Calculated properties

TaTiSi [P-62m], constrained to the ZrTiSi lattice | DFT (r2SCAN) (remark: doubtful) | phonon-induced electrical resistivity parallel to the basal plane at 300 K 152.4 μΩ-cm | 300 K lattice-scattering resistivity along c 215.8 μΩ-cm | electron-phonon mass enhancement parameter λ 0.509 | electronic mean free path at T = 300 K 1.878 nm
L10 PtPd [P4/mmm] | DFT (r2SCAN) | phonon-induced electrical resistivity parallel to the basal plane at 300 K 9.429 μΩ-cm | 300 K lattice-scattering resistivity along c 9.842 μΩ-cm | electron-phonon mass enhancement parameter λ 0.485 | electronic mean free path at T = 300 K 6.529 nm
TaNb2Si3C6 [P3m1], constrained to the TaTi2Si3C6 lattice | DFT (PBEsol) | phonon-induced electrical resistivity parallel to the basal plane at 300 K 82.12 μΩ-cm | 300 K lattice-scattering resistivity along c 362.8 μΩ-cm | electron-phonon mass enhancement parameter λ 0.599 | electronic mean free path at T = 300 K 2.584 nm
ordered Al0.5Ga0.5 [R-3m] | DFT (PBEsol) | phonon-induced electrical resistivity parallel to the basal plane at 300 K 5.582 μΩ-cm | 300 K lattice-scattering resistivity along c 4.661 μΩ-cm | electron-phonon mass enhancement parameter λ 0.807 | electronic mean free path at T = 300 K 10.15 nm
Ta [Im-3m], uniaxially strained by +2.4% along [111], zero transverse strain | DFT (PBEsol) | phonon-induced electrical resistivity parallel to the basal plane at 300 K 14.34 μΩ-cm | 300 K lattice-scattering resistivity along c 14.26 μΩ-cm | electron-phonon mass enhancement parameter λ 1.018 | electronic mean free path at T = 300 K 3.297 nm [measured: unstrained Ta (Im-3m): resistivity = 13 μΩ cm (293 K), resistivity = 12.4 μΩ cm (bulk), electron–phonon coupling constant = 0.69 (empirical, from tunnelling, Tc and specific heat)]
CaAl4 [I4/mmm] | DFT (r2SCAN) | phonon-induced electrical resistivity parallel to the basal plane at 300 K 18.24 μΩ-cm | 300 K lattice-scattering resistivity along c 45.56 μΩ-cm | electron-phonon mass enhancement parameter λ 0.411 | electronic mean free path at T = 300 K 8.952 nm
ordered Ta2Ga0.5In0.5C [P-6m2], constrained to the Ta4GaAlC2 lattice | DFT (r2SCAN) | phonon-induced electrical resistivity parallel to the basal plane at 300 K 14.28 μΩ-cm | 300 K lattice-scattering resistivity along c 73.09 μΩ-cm | electron-phonon mass enhancement parameter λ 0.386 | electronic mean free path at T = 300 K 7.529 nm
Hf2CuIn [P4/mmm] | DFT (r2SCAN) | phonon-induced electrical resistivity parallel to the basal plane at 300 K 57.76 μΩ-cm | 300 K lattice-scattering resistivity along c 68.39 μΩ-cm | electron-phonon mass enhancement parameter λ 0.642 | electronic mean free path at T = 300 K 3.209 nm
Mg3Sc3Pt2 [P-62m] | DFT (r2SCAN) | phonon-induced electrical resistivity parallel to the basal plane at 300 K 33.38 μΩ-cm | 300 K lattice-scattering resistivity along c 45.00 μΩ-cm | electron-phonon mass enhancement parameter λ 0.410 | electronic mean free path at T = 300 K 4.816 nm
ordered Ti0.5Hf0.5Ir [P4/mmm] | DFT (r2SCAN) | phonon-induced electrical resistivity parallel to the basal plane at 300 K 24.84 μΩ-cm | 300 K lattice-scattering resistivity along c 22.41 μΩ-cm | electron-phonon mass enhancement parameter λ 0.517 | electronic mean free path at T = 300 K 6.756 nm
WRuIr2 [P4/mmm], constrained to the WRuNi2 lattice | DFT (PBEsol) | phonon-induced electrical resistivity parallel to the basal plane at 300 K 6.441 μΩ-cm | 300 K lattice-scattering resistivity along c 5.950 μΩ-cm | electron-phonon mass enhancement parameter λ 0.254 | electronic mean free path at T = 300 K 16.58 nm
YZr2 [R-3m] | DFT (PBEsol) (remark: doubtful) | phonon-induced electrical resistivity parallel to the basal plane at 300 K 91.92 μΩ-cm | 300 K lattice-scattering resistivity along c 83.59 μΩ-cm | electron-phonon mass enhancement parameter λ 1.179 | electronic mean free path at T = 300 K 1.420 nm
NbVN [P4/nmm] | DFT (r2SCAN) | phonon-induced electrical resistivity parallel to the basal plane at 300 K 14.22 μΩ-cm | 300 K lattice-scattering resistivity along c 51.19 μΩ-cm | electron-phonon mass enhancement parameter λ 0.569 | electronic mean free path at T = 300 K 6.042 nm
RhCu3 [I4/mmm] | DFT (r2SCAN) | phonon-induced electrical resistivity parallel to the basal plane at 300 K 24.55 μΩ-cm | 300 K lattice-scattering resistivity along c 32.21 μΩ-cm | electron-phonon mass enhancement parameter λ 0.160 | electronic mean free path at T = 300 K 9.918 nm
Ag3In [P63/mmc] | DFT (r2SCAN) | phonon-induced electrical resistivity parallel to the basal plane at 300 K 6.855 μΩ-cm | 300 K lattice-scattering resistivity along c 5.473 μΩ-cm | electron-phonon mass enhancement parameter λ 0.338 | electronic mean free path at T = 300 K 16.39 nm
IrAl [P3m1], on the lattice of NiAl | DFT (PBEsol) | phonon-induced electrical resistivity parallel to the basal plane at 300 K 11.50 μΩ-cm | 300 K lattice-scattering resistivity along c 24.07 μΩ-cm | electron-phonon mass enhancement parameter λ 0.367 | electronic mean free path at T = 300 K 7.436 nm
TaWMo2N4 [P-3m1], at 3 GPa | DFT (r2SCAN) | phonon-induced electrical resistivity parallel to the basal plane at 300 K 12.17 μΩ-cm | 300 K lattice-scattering resistivity along c 64.21 μΩ-cm | electron-phonon mass enhancement parameter λ 0.709 | electronic mean free path at T = 300 K 5.513 nm
YNi2Ge [P63/mmc] | DFT (r2SCAN) | phonon-induced electrical resistivity parallel to the basal plane at 300 K 12.14 μΩ-cm | 300 K lattice-scattering resistivity along c 34.92 μΩ-cm | electron-phonon mass enhancement parameter λ 0.375 | electronic mean free path at T = 300 K 7.363 nm
TaNb2MoP4 [P3m1], on the lattice of TaW2MoP4 | DFT (PBEsol) | phonon-induced electrical resistivity parallel to the basal plane at 300 K 22.49 μΩ-cm | 300 K lattice-scattering resistivity along c 20.83 μΩ-cm | electron-phonon mass enhancement parameter λ 0.190 | electronic mean free path at T = 300 K 12.24 nm
PtPdNi2Si2 [P4mm], uniaxial strain ε = -1.6% along [001] | DFT (r2SCAN) | phonon-induced electrical resistivity parallel to the basal plane at 300 K 9.832 μΩ-cm | 300 K lattice-scattering resistivity along c 11.98 μΩ-cm | electron-phonon mass enhancement parameter λ 0.125 | electronic mean free path at T = 300 K 26.36 nm
TaMoN [P4/nmm] | DFT (PBEsol) | phonon-induced electrical resistivity parallel to the basal plane at 300 K 8.246 μΩ-cm | 300 K lattice-scattering resistivity along c 49.04 μΩ-cm | electron-phonon mass enhancement parameter λ 0.395 | electronic mean free path at T = 300 K 16.09 nm
Mo2Co [I4/mcm] | DFT (r2SCAN) | phonon-induced electrical resistivity parallel to the basal plane at 300 K 71.71 μΩ-cm | 300 K lattice-scattering resistivity along c 57.13 μΩ-cm | electron-phonon mass enhancement parameter λ 0.994 | electronic mean free path at T = 300 K 1.520 nm
LaRu2Si2B [P4/mmm] | DFT (r2SCAN) | phonon-induced electrical resistivity parallel to the basal plane at 300 K 39.49 μΩ-cm | 300 K lattice-scattering resistivity along c 18.29 μΩ-cm | electron-phonon mass enhancement parameter λ 0.455 | electronic mean free path at T = 300 K 6.328 nm
palladosilicide (Pd2Si) | DFT (r2SCAN) | phonon-induced electrical resistivity parallel to the basal plane at 300 K 24.65 μΩ-cm | 300 K lattice-scattering resistivity along c 18.00 μΩ-cm | electron-phonon mass enhancement parameter λ 0.359 | electronic mean free path at T = 300 K 9.042 nm [measured: resistivity = 18.91 μΩ cm (single crystal, in the basal plane, 293 K), resistivity = 13.7 μΩ cm (Fe2P type, single crystal, along c, 298 K)]
Ba3Si5 [P-62m], constrained to the Sr3Si5 lattice | DFT (PBEsol) (remark: doubtful) | phonon-induced electrical resistivity parallel to the basal plane at 300 K 155.5 μΩ-cm | 300 K lattice-scattering resistivity along c 170.7 μΩ-cm | electron-phonon mass enhancement parameter λ 0.602 | electronic mean free path at T = 300 K 2.825 nm
LaAg2Al3 [P6/mmm], on the lattice of LaPd2Al3 | DFT (r2SCAN) | phonon-induced electrical resistivity parallel to the basal plane at 300 K 14.64 μΩ-cm | 300 K lattice-scattering resistivity along c 15.51 μΩ-cm | electron-phonon mass enhancement parameter λ 0.265 | electronic mean free path at T = 300 K 14.38 nm
LaPtAl3 [I4mm], constrained to the SrPtAl3 lattice | DFT (r2SCAN) | phonon-induced electrical resistivity parallel to the basal plane at 300 K 24.42 μΩ-cm | 300 K lattice-scattering resistivity along c 33.92 μΩ-cm | electron-phonon mass enhancement parameter λ 0.474 | electronic mean free path at T = 300 K 6.510 nm
AuAg4In [P3m1] | DFT (r2SCAN) | phonon-induced electrical resistivity parallel to the basal plane at 300 K 6.130 μΩ-cm | 300 K lattice-scattering resistivity along c 6.508 μΩ-cm | electron-phonon mass enhancement parameter λ 0.300 | electronic mean free path at T = 300 K 18.02 nm
Ag2CuAl6 [P-3m1] | DFT (r2SCAN) | phonon-induced electrical resistivity parallel to the basal plane at 300 K 6.330 μΩ-cm | 300 K lattice-scattering resistivity along c 7.099 μΩ-cm | electron-phonon mass enhancement parameter λ 0.348 | electronic mean free path at T = 300 K 16.80 nm
CaY2SnC [P4/mmm] | DFT (PBEsol) (remark: doubtful) | phonon-induced electrical resistivity parallel to the basal plane at 300 K 53.88 μΩ-cm | 300 K lattice-scattering resistivity along c 40.49 μΩ-cm | electron-phonon mass enhancement parameter λ 0.131 | electronic mean free path at T = 300 K 21.19 nm
MgPt2In [P4/mmm] | DFT (r2SCAN) | phonon-induced electrical resistivity parallel to the basal plane at 300 K 5.156 μΩ-cm | 300 K lattice-scattering resistivity along c 2.658 μΩ-cm | electron-phonon mass enhancement parameter λ 0.177 | electronic mean free path at T = 300 K 34.63 nm
Pt [I4/mmm] | DFT (PBEsol) | phonon-induced electrical resistivity parallel to the basal plane at 300 K 4.603 μΩ-cm | 300 K lattice-scattering resistivity along c 3.777 μΩ-cm | electron-phonon mass enhancement parameter λ 0.382 | electronic mean free path at T = 300 K 10.24 nm [measured: Pt (Fm-3m): resistivity = 11 μΩ cm (bulk), electron–phonon coupling constant = 0.6 (empirical, from tunnelling, Tc and specific heat); Pt (fcc, Fm-3m): resistivity = 9.81 μΩ cm (273 K)]